- HfTiO4 in P2_12_12, Ta atom occupying a Hf lattice site (Ta_Hf), substitution level 1/4: r2SCAN lattice constant a 4.697 angstrom, b lattice parameter 5.087 angstrom, lattice parameter c 5.624 angstrom, mean dopant–neighbour distance over the 6 closest atoms 1.993 angstrom, relative change in volume per atom 0.085 %